DFT results

r2SCAN ΔSCF predicts that an In atom (neighbours O at 2.15, 2.21, 2.25, 2.30 and 2.48 Å; H at 1.76 Å; nearest metal Zn at 2.91 Å; 1.76 Å from the defect) at an O vacancy holding two H (charge 0; as two H on metals; the missing O was bonded to 2 Ga and 1 Zn; nearest metals Ga at 1.7 Å, Ga at 1.9 Å, Zn at 3.4 Å, In at 3.9 Å and Ga at 4.1 Å) in amorphous InGaZnO4 of low density (5.24 g/cm³) (remark: not checked against measurements; a learned potential made the glass) has a XPS chemical shift ΔE_b of the In 3d level relative to its mean in the defect-free film of -0.06 eV.